DFT results

formula & functional & remark & refractive index & birefringence magnitude & experiment \\
\hline
natisite-type Li$_{2}$TiGeO$_{5}$ & HSEsol & of the electrons alone, at long wavelengths & 1.83 & 0.0521 & - \\
iron pyrite (FeS$_{2}$) & revPBE & of the electrons alone, at long wavelengths & 4.52 & 0.000 & refractive index = 3.07 \\